Calculations on Fe4Co5 (I4/mmm) with r²SCAN yield an average volume per atom of 11.4 A^3/atom.